compound  space group  method  result
Mg₂S₃Zn  Cc  Boltzmann equation in r²SCAN  ratio of the best direction's lattice thermal conductivity to the worst's at 300 K by the Boltzmann equation in r2SCAN 1.20; lattice thermal conductivity in its worst direction at 300 K by the Boltzmann equation in r2SCAN 11.65 W/(m K); mean width of the phonons, as a share of their frequency, at 300 K by the Boltzmann equation in r2SCAN 0.87 %; mean lattice thermal conductivity at 300 K by the Boltzmann equation in r2SCAN 12.81 W/(m K); mean lattice thermal conductivity in r2SCAN at 300 K in grains of 20 nm 3.35 W/(m K)
CuAu-type As₂GaIn  -  AMSET without the carriers' screening of phonons (r²SCAN's bands fitted to HSE06's, with spin-orbit coupling)  Seebeck coefficient with 10¹⁹ electrons per cm³ at 900 K by AMSET -111 μV/K; rate at which polar phonons scatter electrons in the pure crystal at 900 K 19.8 per ps; share of polar phonons in the pure crystal's scattering of electrons at 900 K 90 %; conductivity with 10¹⁹ electrons per cm³ at 900 K by AMSET 913 S/cm